{"compound": "rhombohedral TiCr₃CuTe₈", "space_group": "R3m", "method": "vdW-DF-C09", "remark": "doubtful: it includes the strain energy of another functional's geometry", "ΔE_mix vs. F4̄3m Ti₄CuTe₈ and F4̄3m Cr₄CuTe₈ [meV/atom]": -0.189}